DFT results

MgCoMnF6 [C2/m] by r²SCAN+U -> volume 11.9 Å³/atom
SrPbTi₂O₆ [R3] by DFT-r2SCAN -> density 6.60 g/cm³, energy above competing phases 9 meV/atom, cohesive energy 6.09 eV/atom
Ca3(CO2)(SO4)3 [C222] by G0W0 from r²SCAN -> least direct gap by G0W0 from r2SCAN 9.56 eV, excess of the least direct gap over the band gap by G0W0 from r2SCAN 0.00 eV
MnCoPt [P4/nmm] by DFT-r2SCAN -> formation energy -0.28 eV/atom
Co2Pd2Cu [P41212] by DFT-r2SCAN -> formation energy 0.04 eV/atom
KCrVF₆ [I-4m2] by r²SCAN+U -> largest atomic moment 3.08 μB, magnetisation 0.00 T, lead of parallel spins over the best other order -14.5 meV per magnetic atom
Ba2AsCl [R-3m] by r²SCAN+rVV10 -> calculated band gap 1.28 eV
RbHfTaO₅ [C2/m] by DFT-r2SCAN -> volume 15.8 Å³/atom